HfTi2NiPd3As4 (Pm, #6); r2SCAN; partial DOS of Hf 5d states at EF per eV and Hf atom 0.16; partial DOS of Ti 3d states at EF per eV and Ti atom 0.31; partial DOS of Ni 3d states at EF per eV and Ni atom 0.13; partial DOS of Pd 4d states at EF per eV and Pd atom 0.070; partial DOS of As 4s states at EF per eV and As atom 0.003; partial DOS of As 4p states at EF per eV and As atom 0.067
TbFe6Ga6 (Immm, #71); r2SCAN; partial DOS of Tb 5d states at EF per eV and Tb atom 0.39; partial DOS of Fe 3d states at EF per eV and Fe atom 0.49; partial DOS of Ga 4s states at EF per eV and Ga atom 0.024; partial DOS of Ga 4p states at EF per eV and Ga atom 0.26